Calculated properties

β-Si3N4(0001) with 6.0 NH2 and 6.0 NH per nm², band of the N-H stretch of hydrogen-bonded NH2 bonded to two Si (the lower in wavenumber of 2 such; one mode per cell) at the reacting site after the step N-H* + MoF6 → N-MoF5* + HF, 1.5 nm² cell; r2SCAN+rVV10 (remark: such values missed their lab check in r2SCAN+rVV10; the product may have lower forms; rough for a hydrogen-bonded group); anharmonic wavenumber (Morse estimate) 2693 cm-1